1. amorphous SiO$_2$ film surface with an areal OH density of 4.1/nm², reaction [C2F3O2]* + MoO2Cl2 → Cl* + [C2F3O2]MoO2Cl at a full inhibitor layer of CF3COOH (bound by CF3COOH + OH* → C2O2F3* + H2O; 3.4 per nm²), less one molecule per cell,, surface cell area 1.45 nm²: HSE06-D3(BJ)//r2SCAN+rVV10 (remark: not checked against measurements; an unconfirmed saddle; one patch of a glass that a learned potential made; the slab has a lower form) energy of the transition state with respect to the separated reactants 0.88 eV, activation energy from the adsorbed state 1.65 eV
2. underdense amorphous InGaZnO$_4$ of density 4.75 g/cm³, Ga atom (bonded to 4 O at 1.83 to 1.88 Å), no defects, quench #5: r2SCAN with semicore states (remark: such values missed their lab check; a learned potential made the glass) ⁷¹Ga quadrupole coupling C_Q (eQV_zz/h) -22.5 MHz